DFT results

| crystal | symmetry | system | theory | AMSET input longitudinal modulus [GPa] |
|---|---|---|---|---|
| CdSb4Zn | P41 | temperature: 600, bands: hse06, carriers: electrons, doping: 19 | strained cells' stresses (r2SCAN+rVV10) | 70 |
| Au3InO6 | C2/m | temperature: 900, bands: hse06, carriers: electrons, doping: 19 | strained cells' stresses (r2SCAN) | 171 |